Calculated properties

- Ac2NpO6 (Pnnm): r2SCAN a-axis electron effective mass 5.5 m₀, effective electron mass in the c direction 25 m₀, effective electron mass in the b direction 47 m₀
- diamminemagnesium chloride (Mg(NH3)2Cl2) (Imma): HSE06 calculated direct gap E_g^dir 6.41 eV, bandgap calculated with spin–orbit coupling (SOC) 6.40 eV
- LiCdPdF6 (P42nm): r2SCAN electron density-of-states effective mass 2.0 m₀, N_c at 300 K 7e+19 cm⁻³, ΔE to next CB (same spin) 0.00 eV, energy separation to the opposite-spin conduction band minimum 0.55 eV, m_h* (DOS) 27 m₀, valence-band effective DOS at 300 K 3.6e+21 cm⁻³
- ZrGeCl6 (C2/m): r2SCAN+rVV10 electron effective mass 1.70 m₀
- La2Rh4AsP3 (P-4m2): r2SCAN arsenic 4s band centre (filled states only, Fermi level at zero) -11.96 eV, As 4p orbital occupancy per atom 3.3, arsenic 4p band centre (filled states only, Fermi level at zero) -4.46 eV, P 3p orbital occupancy per atom 3.5, phosphorus 3p band centre (filled states only, Fermi level at zero) -4.40 eV
- K2La2PaS6 (C2/m): r2SCAN+rVV10 net magnetic moment μ 0.09 μB/atom
- Pt12Zn3Ge (P4/mmm): r2SCAN bare plasma frequency ω_pl 4.52 eV, rms Fermi velocity ⟨v_F²⟩^(1/2) 3.78 ×10⁵ m/s, resistivity–mean free path product (ρλ) 9.98 ×10⁻¹⁶ Ω m², minimum plasma energy ħω_p 3.72 eV, maximum plasma frequency 4.87 eV, electrical resistivity times electron mean free path (ρ·λ) for transport along the best axis 8.67 ×10⁻¹⁶ Ω m²
- LiIrPbH6 (F-43m): r2SCAN+SOC energy separation of the spin-split valence bands 40 meV, linear spin-splitting coefficient for holes 0.14 eV Å, spin-splitting energy ΔE (CB) 21 meV, spin-splitting parameter α of the conduction band 0.41 eV Å
- LaIrZn3 (Cmcm): r2SCAN density of electronic states at ε_F 0.47 per eV per atom
- Hf3Te4 (C2/m): r2SCAN+rVV10 second-order elastic constant C46 9.3 GPa
- NiRu3Ga4 (Pmmm): r2SCAN (remark: metallic, and in good metals electrons carry most of the heat) bulk-to-shear modulus ratio 2.10, v_l 5.84 km s⁻¹, v_t 3.15 km s⁻¹, average sound velocity 3.51 km s⁻¹, Debye temp. 443 K, theoretical minimum κ_L 1.2 W/m·K
- Ba2SrNb5O15 (P4/mbm): r2SCAN average QTAIM charge of Ba 1.66 e, average QTAIM charge of Sr 1.64 e, average QTAIM charge of Nb 2.84 e, average QTAIM charge of O -1.28 e